Simulation summary

* amorphous mixed oxide of indium, gallium and zinc in the atomic proportions 1:2:1, In atom (bonded to 4 O and 1 H; to 5 O without the defect; 1.80 Å from the defect) at an O vacancy holding two H (charge 0; as two H on metals; the missing O was bonded to 1 In, 1 Ga and 1 Zn; nearest metals Zn at 1.8 Å, Ga at 2.1 Å, In at 2.6 Å, Ga at 3.1 Å and Ga at 3.2 Å): r²SCAN (remark: such values missed their lab check, which had only other elements; a learned potential made the glass) quadrupole coupling C_Q of ¹¹⁵In -235 MHz, field-gradient asymmetry η 0.82
* amorphous mixed oxide of indium, gallium and zinc in the atomic proportions 2:1:3, In atom (bonded to 6 O at 2.08 to 2.59 Å), non-defective cell, melt-quench realization 6: r²SCAN (remark: such values missed their lab check, which had only other elements; a learned potential made the glass; the sign means little, as η is near 1) quadrupole coupling C_Q of ¹¹⁵In 160 MHz, field-gradient asymmetry η 0.95
* amorphous In-Ga oxide (In:Ga = 2:1), In atom (bonded to 5 O; 3.43 Å from the defect) at two interstitial H from a split H2 (charge 0; as one H on metal and a hydroxyl; the metals nearest to either H are In at 1.8 Å, Ga at 2.6 Å, In at 2.7 Å, In at 2.7 Å and In at 2.8 Å): LAK on r2SCAN geometries (remark: such values missed their lab check, which had only other elements; a learned potential made the glass) quadrupole coupling C_Q of ¹¹⁵In -302 MHz
* In₂O₃ with an amorphous structure, In atom (bonded to 6 O at 2.12 to 2.33 Å), non-defective cell, melt-quench realization 5: HSE06 on r2SCAN geometries (remark: such values missed their lab check, which had only other elements; a learned potential made the glass) quadrupole coupling C_Q of ¹¹⁵In 129 MHz
* amorphous In-Ga-Zn oxide (In:Ga:Zn = 4:1:1), In atom (bonded to 6 O at 2.12 to 2.28 Å) (the lower in coupling of 2 such), defect-free, quenched sample 6: HSE06 on r2SCAN geometries (remark: such values missed their lab check, which had only other elements; a learned potential made the glass) quadrupole coupling C_Q of ¹¹⁵In 153 MHz
* amorphous mixed oxide of indium, gallium and zinc in the atomic proportions 3:2:1, In atom (bonded to 5 O and 1 H; to 6 O without the defect; 1.90 Å from the defect) at interstitial H (charge -1; as H on metal; nearest metals In at 1.8 Å, In at 1.9 Å, Zn at 3.0 Å, In at 3.2 Å and Ga at 3.2 Å): r²SCAN (remark: such values missed their lab check, which had only other elements; a learned potential made the glass; usually not the lowest form at this charge; includes a lasting rearrangement of the glass) quadrupole coupling C_Q of ¹¹⁵In 205 MHz, field-gradient asymmetry η 0.41
* amorphous indium gallium oxide with an atomic In:Ga ratio of 3:1, In atom (with a share of the trapped electrons; neighbours O at 2.18, 2.23, 2.25, 2.26 and 2.34 Å; nearest metal In at 2.78 Å; 1.97 Å from the defect) at an O vacancy with one H 2.3 Å away (charge -1; as H on metal; the missing O was bonded to 3 In; the metals nearest to the vacant site are In at 1.3 Å, In at 2.0 Å, In at 2.5 Å, In at 3.7 Å and In at 3.8 Å): HSE06 on r2SCAN geometries (remark: such values missed their lab check, which had only other elements; a learned potential made the glass; the structure isn't a minimum in HSE06; it may ionize in a larger cell; metals trap two of the electrons, and in HSE06 such forms are almost never as stable as charge +1) quadrupole coupling C_Q of ¹¹⁵In -193 MHz, field-gradient asymmetry η 0.79
* amorphous mixed oxide of indium, gallium and zinc in the atomic proportions 5:1:6, In atom (bonded to 6 O; 3.15 Å from the defect) at interstitial H (charge -1; as H on metal; nearest metals Zn at 1.6 Å, In at 2.6 Å, Zn at 2.7 Å, Ga at 3.1 Å and Zn at 3.1 Å): LAK on r2SCAN geometries (remark: such values missed their lab check, which had only other elements; a learned potential made the glass; usually not the lowest form at this charge; includes a lasting rearrangement of the glass) quadrupole coupling C_Q of ¹¹⁵In -170 MHz
* amorphous indium gallium oxide with an atomic In:Ga ratio of 1:1, In atom (bonded to 5 O at 2.05 to 2.48 Å), non-defective cell, melt-quench realization 7: r²SCAN (remark: such values missed their lab check, which had only other elements; a learned potential made the glass) quadrupole coupling C_Q of ¹¹⁵In 218 MHz, field-gradient asymmetry η 0.70
* amorphous In-Zn oxide (In:Zn = 5:1), In atom (bonded to 6 O at 2.16 to 2.27 Å), defect-free, quenched sample 3: r²SCAN (remark: such values missed their lab check, which had only other elements; a learned potential made the glass) quadrupole coupling C_Q of ¹¹⁵In 118 MHz, field-gradient asymmetry η 0.64
* amorphous mixed oxide of indium, gallium and zinc in the atomic proportions 1:1:4, In atom (with a share of the trapped electrons; neighbours O at 2.07, 2.18, 2.41, 2.46 and 2.55 Å; nearest metal In at 2.94 Å; 3.82 Å from the defect) at interstitial H (charge -1; as a hydroxyl; nearest metals Zn at 2.5 Å, Zn at 2.5 Å, Zn at 2.5 Å, Zn at 2.8 Å and Ga at 3.2 Å): LAK on r2SCAN geometries (remark: such values missed their lab check, which had only other elements; a learned potential made the glass; it may ionize in a larger cell; metals trap two of the electrons, and in HSE06 such forms are almost never as stable as charge +1) quadrupole coupling C_Q of ¹¹⁵In -369 MHz, field-gradient asymmetry η 0.52
* amorphous mixed oxide of indium, gallium and zinc in the atomic proportions 10:1:1, In atom (bonded to 5 O; to 6 O without the defect; 3.99 Å from the defect) at an O vacancy (charge +2; the missing O was bonded to 4 In; nearest metals In at 2.3 Å, In at 2.5 Å, In at 2.5 Å, In at 3.1 Å and In at 3.6 Å): LAK on r2SCAN geometries (remark: such values missed their lab check, which had only other elements; a learned potential made the glass) quadrupole coupling C_Q of ¹¹⁵In 308 MHz
* InGaZnO₄ with an amorphous structure, In atom (neighbours O at 2.12, 2.12, 2.14 and 2.16 Å; H at 1.80 Å; nearest metal Zn at 2.98 Å; 1.8 Å from the defect) at interstitial H (charge -1; as H on metal; nearest metals In at 1.8 Å, In at 2.2 Å, Zn at 2.4 Å, Ga at 3.1 Å and Ga at 3.3 Å): r²SCAN (remark: such values missed their lab check, which had only other elements; a learned potential made the glass; usually not the lowest form at this charge; includes a lasting rearrangement of the glass) quadrupole coupling C_Q of ¹¹⁵In 330 MHz, field-gradient asymmetry η 0.53
* amorphous indium zinc oxide with an atomic In:Zn ratio of 1:2, In atom (bonded to 5 O at 2.07 to 2.31 Å), non-defective cell, melt-quench realization 6: r²SCAN (remark: such values missed their lab check, which had only other elements; a learned potential made the glass; the sign means little, as η is near 1) quadrupole coupling C_Q of ¹¹⁵In -190 MHz, field-gradient asymmetry η 0.94
* amorphous In-Ga-Zn oxide (In:Ga:Zn = 2:3:1), In atom (bonded to 5 O; 2.60 Å from the defect) at an O vacancy with one H 2.5 Å away (charge -1; as H on metal; the missing O was bonded to 2 In, 1 Ga and 1 Zn; the metals nearest to the vacant site are In at 1.6 Å, Ga at 1.7 Å, Zn at 2.3 Å, In at 2.6 Å and In at 3.5 Å): r²SCAN (remark: such values missed their lab check, which had only other elements; a learned potential made the glass; metals trap two of the electrons, and in HSE06 such forms are almost never as stable as charge +1) quadrupole coupling C_Q of ¹¹⁵In -208 MHz, field-gradient asymmetry η 0.58
* amorphous mixed oxide of indium, gallium and zinc in the atomic proportions 3:1:1, In atom (bonded to 5 O; 2.39 Å from the defect) at interstitial H (charge +1; as a hydroxyl; nearest metals In at 2.4 Å, Zn at 2.6 Å, In at 2.6 Å, In at 2.9 Å and Ga at 3.0 Å): HSE06 on r2SCAN geometries (remark: such values missed their lab check, which had only other elements; a learned potential made the glass) quadrupole coupling C_Q of ¹¹⁵In 235 MHz
* amorphous indium zinc oxide with an atomic In:Zn ratio of 1:3, In atom (bonded to 5 O; 2.62 Å from the defect) at interstitial H (charge +1; as a hydroxyl; nearest metals Zn at 2.4 Å, Zn at 2.4 Å, Zn at 2.6 Å, Zn at 2.6 Å and In at 2.6 Å): LAK on r2SCAN geometries (remark: such values missed their lab check, which had only other elements; a learned potential made the glass) quadrupole coupling C_Q of ¹¹⁵In 200 MHz
* amorphous mixed oxide of indium, gallium and zinc in the atomic proportions 1:4:1, In atom (bonded to 5 O; to 6 O without the defect; 2.32 Å from the defect) at an O vacancy (charge 0; the missing O was bonded to 1 In, 2 Ga and 1 Zn; nearest metals Ga at 1.5 Å, Zn at 1.8 Å, In at 2.3 Å, Ga at 2.8 Å and Zn at 3.1 Å): LAK on r2SCAN geometries (remark: such values missed their lab check, which had only other elements; a learned potential made the glass) quadrupole coupling C_Q of ¹¹⁵In -208 MHz
* amorphous indium gallium oxide with an atomic In:Ga ratio of 1:2, In atom (bonded to 6 O; 3.10 Å from the defect) at interstitial H (charge -1; as H on metal; nearest metals In at 1.8 Å, Ga at 2.3 Å, Ga at 2.5 Å, In at 3.0 Å and In at 3.1 Å): HSE06 on r2SCAN geometries (remark: such values missed their lab check, which had only other elements; a learned potential made the glass; usually not the lowest form at this charge) quadrupole coupling C_Q of ¹¹⁵In 257 MHz
* amorphous mixed oxide of indium, gallium and zinc in the atomic proportions 2:1:1, In atom (bonded to 6 O; to 5 O without the defect; 3.97 Å from the defect) at an O vacancy (charge 0; the missing O was bonded to 2 In, 1 Ga and 1 Zn; nearest metals Ga at 2.2 Å, Zn at 2.2 Å, In at 2.3 Å, In at 2.6 Å and In at 3.0 Å): r²SCAN (remark: such values missed their lab check, which had only other elements; a learned potential made the glass; includes a lasting rearrangement of the glass) quadrupole coupling C_Q of ¹¹⁵In -232 MHz, field-gradient asymmetry η 0.67
* amorphous indium gallium oxide with an atomic In:Ga ratio of 1:5, In atom (with a share of the trapped electrons; neighbours O at 2.24, 2.25, 2.27 and 2.28 Å; nearest metal In at 2.95 Å; 5.06 Å from the defect) at interstitial H (charge -1; as a hydroxyl; nearest metals Ga at 2.4 Å, Ga at 2.7 Å, In at 2.7 Å, Ga at 2.8 Å and In at 3.2 Å): LAK on r2SCAN geometries (remark: such values missed their lab check, which had only other elements; a learned potential made the glass; it may ionize in a larger cell; metals trap two of the electrons, and in HSE06 such forms are almost never as stable as charge +1) quadrupole coupling C_Q of ¹¹⁵In 336 MHz, field-gradient asymmetry η 0.73
* amorphous In-Zn oxide (In:Zn = 2:1), In atom (with a share of the trapped electrons; neighbours O at 2.14, 2.21, 2.22 and 2.32 Å; nearest metal In at 2.97 Å; 3.24 Å from the defect) at interstitial H (charge -1; as a hydroxyl; nearest metals Zn at 2.5 Å, Zn at 2.6 Å, In at 2.7 Å, In at 2.8 Å and In at 2.9 Å): LAK on r2SCAN geometries (remark: such values missed their lab check, which had only other elements; a learned potential made the glass; metals trap two of the electrons, and in HSE06 such forms are almost never as stable as charge +1; includes a lasting rearrangement of the glass) quadrupole coupling C_Q of ¹¹⁵In -212 MHz, field-gradient asymmetry η 0.64
* amorphous mixed oxide of indium, gallium and zinc in the atomic proportions 1:3:2, In atom (bonded to 6 O; 3.63 Å from the defect) at an O vacancy holding one H (charge +1; as H on metal; the missing O was bonded to 3 Ga; nearest metals Ga at 1.8 Å, Ga at 1.8 Å, Ga at 3.3 Å, Ga at 3.4 Å and Ga at 3.4 Å): LAK on r2SCAN geometries (remark: such values missed their lab check, which had only other elements; a learned potential made the glass) quadrupole coupling C_Q of ¹¹⁵In -255 MHz
* amorphous mixed oxide of indium, gallium and zinc in the atomic proportions 1:1:2, In atom (bonded to 6 O; 3.28 Å from the defect) at interstitial H (charge +1; as a hydroxyl; nearest metals Zn at 2.4 Å, In at 2.6 Å, In at 2.7 Å, Zn at 2.9 Å and Zn at 3.0 Å): r²SCAN (remark: such values missed their lab check, which had only other elements; a learned potential made the glass) quadrupole coupling C_Q of ¹¹⁵In -165 MHz, field-gradient asymmetry η 0.82